DFT results

Co at the Σ5 (310)[001] symmetric tilt grain boundary in fcc Cu (one solute atom per 0.81 nm²) was studied in r2SCAN meta-GGA (remark: not checked against measurements), where its E_seg^FS (substitutional site in bulk Cu → most stable site on either fracture surface, negative = bound) equals 0.01 eV.
Within transition-state theory on optB88-vdW//r2SCAN+rVV10, the reaction [C2H5O]* + Mo(cht)(CO)3 → [C2H5O]Mo(cht)(CO)2* + CO (Mo(cht)(CO)3 = tricarbonyl(cycloheptatriene)molybdenum) at a full inhibitor layer of ethanol (bound by EtOH → C2H5O* + ½ H2; 5.9 per nm²), less one molecule per cell, on bare (110) face of molybdenum (supercell area 1.54 nm², p_gas = 10 Pa) (remark: not checked against measurements; from a constrained structure, not a true saddle; the reference layer relaxed to a lower form; the top may be a constrained point on the way into the layer; with estimated vibrations) is found to have a log10[k(250 °C)/s⁻¹] for the adsorbed precursor state reacting of -2.9.
Within B2GP-PLYP-D3(BJ)//ωB97X-D3(BJ), the gas-phase dissociation SiH(NEt2)2 → SiH(NEt2) + NEt2 (remark: not checked against measurements) is found to have a ΔE_diss(0 K) of 2.21 eV.
A Vac_O-N_O pair in rutile O2Sn (P42/mnm) (defect charge +2, electron spin 1/2, point symmetry close to C_2v) was studied in PBEsol on HSE06 geometries, where its sum of N atomic spin populations equals 0.84 electrons, its sum of O atomic spin populations equals 0.19 electrons and its sum of Sn atomic spin populations equals -0.03 electrons.
Within LAK on r2SCAN geometries, an O atom (bonded to 3 In and 1 Ga; 4.00 Å from the defect) at interstitial H (charge -1; as H on metal; nearest metals Ga at 1.7 Å, Zn at 1.9 Å, Ga at 2.4 Å, Ga at 2.6 Å and Ga at 3.2 Å) in amorphous InGaZnO4 (cooled at 3 K/ps) (remark: such values missed their lab check; a learned potential made the glass; usually not the lowest form at this charge) is found to have a ¹⁷O quadrupole coupling constant (C_Q) of -2.52 MHz.
the reaction cymene* → cyclo[C(CH(CH3)2)CHCHC(CH2)CHCH]* + H* on Ru(0001) (cymene: p-cymene) was studied in rev-vdW-DF2 (remark: this method missed its lab check), where its forward barrier E_a,fwd, referenced to the adsorbed reactant equals 0.22 eV and its E_a,app (from the gas-phase reactant) equals -2.53 eV.
A Sn_Si-C_Si pair in low quartz (O2Si) (charge +1, C1 symmetry, local vibrational mode: the highest of 2) was studied in HSE06 at r2SCAN's lattice (remark: its lab check passed, but had no case like this), where its harmonic frequency equals 1578 cm⁻¹.
Within ωB97M-V/SMD//B3LYP-D4 with no outer waters, [Ir(NH3)6]3+ in water (octahedral, S = 0) is found to have an Ir charge in Knizia's intrinsic atomic orbital scheme of 1.13 e, an IAO fragment charge averaged over the NH3 ligands of 0.31 e and a maximum hydrogen IAO charge of 0.349 e.
Within r2SCAN meta-GGA, an O atom (bonded to 2 In, 1 Ga and 1 Zn; 2.67 Å from the defect) at an O vacancy holding two H (charge +2; as one H on metal and a hydroxyl; the missing O was bonded to 2 In, 1 Ga and 1 Zn; nearest metals In at 1.6 Å, Ga at 2.4 Å, In at 2.5 Å, Zn at 2.8 Å and In at 3.7 Å) in amorphous In-Ga-Zn oxide (In:Ga:Zn = 4:1:1) (remark: not checked against measurements; a learned potential made the glass; without the cell's charged background, about 0.2 eV higher per unit of positive charge; with the core hole its sign may differ) is found to have an initial-state chemical shift of the O 1s binding energy from its mean in the defect-free film of 0.58 eV and an O 1s BE shift (initial state only, same atom, defective minus pristine) of 0.02 eV.
the gas-phase electron-impact dissociative ionization e + HO2 → OH⁺ + O + 2e (parent molecule: hydroperoxyl radical) was studied in B2GP-PLYP-D3(BJ)//ωB97X-D3(BJ) (remark: not checked against measurements), where its thermochemical threshold at 0 K equals 15.56 eV.
the reaction Al(hfac)Cl* → AlCl* + hfac* on Al-terminated θ-CuAl2(001) (hfac: hexafluoroacetylacetonate) was studied in optB88-vdW//rev-vdW-DF2 (remark: the same calculation in rev-vdW-DF2 missed its lab check; DFT didn't follow the whole path), where its forward barrier E_a,fwd, referenced to the adsorbed reactant equals 0.83 eV.
the reaction Rh(acac)(cod)* → Rh(CH3C(O)CHC(CH2)O)(cod)* + H* on Rh(111) precovered with 3.8 NH per nm² (1.57 nm² cell, acac: acetylacetonate, cod: 1,5-cyclooctadiene) was studied in harmonic transition-state theory on optB88-vdW//rev-vdW-DF2 (remark: the same calculation in rev-vdW-DF2 missed its lab check on clean surfaces' barriers; the barrier may be too high, as the path starts above the reactants' lowest state; may be too fast, as any rise to the separated fragments isn't counted), where its log₁₀ of the forward rate constant k_f (s⁻¹) at 200 °C equals 5.4, its log₁₀ of the forward rate constant k_f (s⁻¹) at 300 °C equals 6.7 and its log₁₀ of the forward rate constant k_f (s⁻¹) at 400 °C equals 7.7.
A surface Hf atom (bonded to 4 F and 4 O; 2.3 Å below the adsorbate-free surface's top heavy atom) beside intact adsorbed iPrOH on HfO2(-111) (monoclinic, fluorinated, F coverage 18.3 nm⁻²) (coverage = 0.76/nm2) was studied in r2SCAN ΔSCF on r2SCAN+rVV10 geometries (remark: its lab check passed, but had no case like this; the surface is metastable, as it has a lower form; its calibration, in a metal, may not carry over; a bond of the surface opens; less sure for a transition metal in a compound), where its hafnium 4f7/2 ionisation energy referred to the adsorbate-free surface's vacuum level after calibration against a single measured line equals 24.84 eV.
Within r2SCAN meta-GGA, tetragonal (P42/nmc) ZrO2 with Ce on 6.25% of the cation sites (clamped to the polar phase's (001) plane at -2% biaxial strain, in its own lowest orientation, one quasi-random Zr30Ce2O64 cell) (remark: the same calculation in r2SCAN+rVV10 missed its lab check) is found to have an energy relative to the polar o-phase (Pca2_1) film of 11.7 meV per formula unit.
orthorhombic Pca2_1 HfO2 with Y and Gd on 6.25% and 6.25% of the cation sites and compensating V_O on 3.12% of the O sites (fully relaxed (zero stress), one Hf28Y2Gd2O62 SQS realization, single ferroelectric domain, Voigt axes 1 ∥ long lattice vector and 3 ∥ P counted from fluorite) was studied in DFT-LDA (remark: not checked against measurements), where its elastic constant C11 equals 349 GPa, its elastic constant C22 equals 390 GPa, its elastic constant C33 equals 391 GPa, its elastic constant C23 equals 140 GPa, its elastic constant C13 equals 128 GPa and its elastic constant C12 equals 160 GPa.
fcc Ir(111) roughened by a half-monolayer strip of its own atoms between two straight steps (steps about 14.1 Å apart, 77 Å² surface cell) was studied in r2SCAN + Boltzmann transport (remark: this method missed its lab check), where its complement of the specularity parameter, 1 - p (0 for specular scattering) equals 0.731, its excess resistivity × film thickness per surface, thick-film limit, mean over current directions equals 4.29 μΩ cm nm, its single-surface contribution to Δρ·d in a thick film with [10-1] current parallel to the steps equals 3.59 μΩ cm nm and its size-effect resistivity increase × thickness for one surface (thick film, J ∥ [1-21], J ⊥ steps) equals 5.00 μΩ cm nm.